Na3Li3Lu4O9 (space group P21/m, monoclinic); HSE; static relative permittivity 13
Rb2In2O3 (space group R32, rhombohedral); r2SCAN+rVV10; crystallographic density Dx 5.29 g cm⁻³; cohesive energy Ec 3.77 eV/atom
La3ZnTiS7 (space group P63, hexagonal); r²SCAN (remark: the magnetic order is undecided); maximum magnetic moment on an individual atom 0.85 μB; μ_0M_s 0.00 T
MgTiB4 (space group P6/mmm, hexagonal); r²SCAN; crystallographic density Dx 3.52 g cm⁻³; E_hull (compound itself excluded from the hull) 24 meV atom⁻¹; cohesive energy Ec 5.82 eV/atom; density of states at the Fermi energy 0.13 per eV per atom
tetragonal scheelite BiVO4 (space group I41/a); r2SCAN+D4; orientation-averaged dn/dp 6.13 10⁻³ per GPa; highest photoelastic stress coefficient 23.2 per TPa; largest longitudinal-mode acousto-optic figure of merit 7.74 10⁻¹⁵ s³/kg; largest Brillouin scattering figure of merit n⁷p²/ρv 546.4 10⁻⁹ m² s/kg
Ag2Zn2Se3 (space group I-4m2, tetragonal); r2SCAN+rVV10; net spin moment 0.0 μ_B/atom
Pb2CdMn2Se3Br4 (space group C2/m, monoclinic), wavelength: 193; HSE06 with independent particles; linear absorption coefficient at a wavelength of 193 nm from HSE06 hybrid-functional bands 123.39 per μm; HSE06 high-frequency dielectric constant in the independent-particle approximation 6.15; constringence from HSE06 hybrid-functional bands 10.9
beta-V2O5; r2SCAN+U; net spin moment 0.0 μ_B/atom
Li2MnF4 (space group Pmmn, orthorhombic); r2SCAN+U; net spin moment 0.0 μ_B/atom
CuMg4O5 (space group P-1); r2SCAN+U+rVV10; maximum magnetic moment on an individual atom 0.71 μB; μ_0M_s 0.00 T; E(lowest non-FM order) − E(FM) -0.8 meV per magnetic atom
CaHfO3 (space group R-3); r²SCAN; modulus of rigidity 65 GPa; elastic modulus 170 GPa
GaAlO3 (space group P63/mmc, hexagonal), temperature: 300, grain: 20; r²SCAN; κph ∥ c (300 K, BTE, r2SCAN) 11.97 W/mK
BeGeN2 (space group I-42d), temperature: 300; HSE; lattice thermal cond. κ_latt ∥ c (T = 300 K, HSE06, Boltzmann eq.) 91.70 W/mK
SiBCP (space group P3m1, trigonal); HSE; computed band gap Eg 1.4 eV
Zn4BeO5 (space group I-4, tetragonal); r²SCAN; modulus of rigidity 57 GPa; elastic modulus 153 GPa
GdSiBO5 (space group P31, trigonal); r²SCAN; crystallographic density Dx 5.34 g cm⁻³; E_hull (compound itself excluded from the hull) 1 meV atom⁻¹; cohesive energy Ec 6.84 eV/atom